{"compound": "HfO₂(001) (monoclinic, clean surface)", "system": "surface Hf atom (bonded to 5 O and H, and to C of the adsorbate; 0.8 Å below the adsorbate-free surface's top heavy atom) beside intact adsorbed GaEt3, surface concentration Γ = 0.95 nm⁻²", "method": "HSE06 ΔSCF on r2SCAN+rVV10 geometries", "remark": "its lab check passed, but had no case like this; the surface is metastable, as it has a lower form; its calibration, in a metal, may not carry over; less sure for a transition metal in a compound", "Hf 4f7/2 BE (vs. E_vac of the adsorbate-free surface, one-point calibration to experiment) [eV]": 22.18}